Computed values

Compound, Space group, System, Theory, Remark, Result
Si0.5Ge0.5(100)-(2×1) with one F per dimer atom, -, "etch step (*Ge)2GeF2 + HF(g) → (*Ge)GeF3 + *GeH (HF breaking the Ge-Ge back bond; once the site has reacted with 1 F2), 1.22 nm² surface cell", transition-state theory on ωB97M-V//r2SCAN+rVV10, r2SCAN+rVV10 missed its lab check on barriers; one random arrangement of the alloy, "log10 of the gas-surface reaction rate per open site in s⁻¹ at 1 Torr and 25 °C, gas phase as the initial state -22.7; log10 of the gas-surface reaction rate per open site in s⁻¹ at 1 Torr and 250 °C, gas phase as the initial state -11.7; log10 of the gas-surface reaction rate per open site in s⁻¹ at 1 Torr and 600 °C, gas phase as the initial state -5.7; common logarithm of the elementary-step rate constant in s⁻¹ at 25 °C, referenced to the adsorbed state -21.4; common logarithm of the elementary-step rate constant in s⁻¹ at 250 °C, referenced to the adsorbed state -6.7; common logarithm of the elementary-step rate constant in s⁻¹ at 600 °C, referenced to the adsorbed state 1.0"
bare α-Al2O3(0001), -, "ordered monolayer of the thiol C2H6S (R-SH → RS* + H*, R = ethyl, H* on a surface anion), 2.56 molecules per nm², 1 per cell", rev-vdW-DF2, -, average number of molecule–surface bonds 1 per molecule; bond distance between the adsorbate S and the surface Al 2.21 Å
amorphous In-Ga-Zn oxide (In:Ga:Zn = 4:1:1), -, "O atom (bonded to 3 In; 3.84 Å from the defect) at an O vacancy (charge +2; the missing O was bonded to 4 In; nearest metals In at 2.2 Å, In at 2.2 Å, In at 2.7 Å, In at 3.4 Å and In at 3.7 Å)", LAK on r2SCAN geometries, such values missed their lab check; a learned potential made the glass; includes a lasting rearrangement of the glass, NQCC C_Q for ¹⁷O 4.80 MHz
the gas-phase reaction TiFCl3 → TiCl3 + F, -, -, ωB97M(2)//PBE0-D3(BJ), -, bond dissociation enthalpy at 298 K 530.8 kJ/mol
adsorbate-free CoSi2(111) cut to expose an intact Si-Co-Si sandwich layer, -, "C atom (bonded to 3 H and N; one of 4 alike) of intact adsorbed SiH2(NMe2)2, coverage = 0.91/nm2", RPBE ΔSCF on r2SCAN+rVV10 geometries, "not checked against measurements; partly dissociated, with a bond stretched by over 18%", "core-level C 1s binding-energy shift (relative to C bonded to 3 H and N in gaseous SiH2(NMe2)2, after adding the adsorbate-free surface's work function) -0.85 eV"
"4H-SiC(0001), with one H on each top Si atom", -, "butanethiol adsorbed, 0.98 nm² cell", rev-vdW-DF2//r2SCAN+rVV10, not checked against measurements; on the hexagonally stacked one of this polytype's two terraces, "adsorption energy for molecular (undissociated) adsorption, negative if favourable -0.37 eV"
brookite TiO2 with 2 Al for Ti and 1 O vacancy in 16 formula units, -, "lowest arrangement found, stress-free, space group P1", r2SCAN+rVV10, not checked against measurements; the brookite cell's phonons weren't tested, mean aluminum–ligand distance 1.870 Å; effective coordination number (ECoN) of Al 5.4; mean titanium–ligand distance 1.931 Å; effective coordination number (ECoN) of Ti 5.5
H2S on wurtzite ZnO(0001) hydroxylated with 5.6 bridging OH per square nanometre, -, "intact molecule, surface coverage 0.92 nm^-2", r2SCAN+rVV10, "not checked against measurements; the slab has an unscreened polarization field; at best metastable, as a reacted form is lower in r2SCAN+rVV10; a bond of the surface opens", E_ads (negative for stable adsorption) -0.49 eV
amorphous-phase LaAlO3, -, "reaction La-O + HF → La-F + H-O of one molecule with one La-O bond, at one 2.59 Å bond picked as typical, with the attacked La bonded to 7 O, and the leaving O to 1 Al and 3 La at angles of 92°, 99° and 102° to the bond, in the product", r2SCAN+rVV10, a learned potential made the glass; other bonds change too; the molecule falls apart with no barrier, q_Bader(attacked La) 2.19 e; QTAIM charge of the leaving O atom -1.47 e; net Bader charge on the reacting molecule's F -0.82 e; q_Bader(transferred H) 0.64 e
zinc-blende AlAs, F-43m, interstitial B, r2SCAN with HSE06 band edges, a lower state may be missing; such peaks were too low in GaN, "free-to-bound emission peak (radiative hole capture, initial q = 0) 0.90 eV"
Ir(111) with one fcc-bound O atom per four top-layer Ir atoms (2×2 periodicity), -, "Ga atom (in CH3Ga; bonded to C, and to 3 Ir of the surface) of reacted GaMe3 (split into CH3Ga (on Ir) and 2 × CH3 (on Ir)), coverage = 0.98/nm2", RPBE ΔSCF on r2SCAN+rVV10 geometries, "its lab check passed, but had no case like this; its calibration, in a metal, may not carry over; other products may be lower", "binding energy of the Ga 2p3/2 photoemission line (zero at the Fermi level, calibrated using one measured line) 1116.43 eV"
amorphous-phase Zr2Al2O7, -, "reaction Al-O + NH3 → Al-NH2 + H-O of one molecule with one Al-O bond, at one 1.79 Å bond picked for a low product, with the attacked Al bonded to 4 O, and the leaving O to 2 Al and 1 Zr at angles of 112° and 135° to the bond, in the product", r2SCAN+rVV10, a learned potential made the glass; other bonds change too; the attacked bond doesn't fully break, q_Bader(attacked Al) 2.50 e; QTAIM charge of the leaving O atom -1.36 e; net Bader charge on the reacting molecule's N -1.67 e; q_Bader(transferred H) 0.62 e
hydroxylated bixbyite Y2O3(111) surface with a bridging OH density of 3.1 nm⁻², -, "reaction O-H* + HfCl4 → O-HfCl3* + HCl (first ligand exchange), 1.94 nm² surface cell", r2SCAN+rVV10, not checked against measurements; other bonds change too, "reaction energy ΔE, separated reactants → separated products -1.67 eV; energy change from separated reactants to products still adsorbed on the surface -2.15 eV; E_des of the gaseous product 0.48 eV"
t-phase (P42/nmc) Hf0.75Zr0.25O2 with an uncompensated O-vacancy concentration of 1.56% of O sites, -, "fully relaxed, single Hf24Zr8O63 SQS", r2SCAN+rVV10, this method missed its lab check, energy relative to the polar o-phase (Pca2_1) 64.2 meV per formula unit
wurtzite-structure GaN containing 8.33 at.% magnesium and 8.33 at.% hafnium relative to total cations, -, "(0001) growth plane, +2% biaxial strain, disorder represented by a single quasi-random Ga40Mg4Hf4N48 supercell", r2SCAN+rVV10, not checked against measurements, "static dielectric constant in the c-plane, strain-clamped 10.47; static dielectric constant along c at fixed strain 12.52"
electron-impact fragmentation of Sb(CF3)Cl2 gas into the cation Sb(CF3)Cl⁺ and the atomic anion Cl⁻, -, -, ωB97M-V//ωB97X-D3(BJ), not checked against measurements, thermochemical reaction threshold ΔE(0 K) 8.49 eV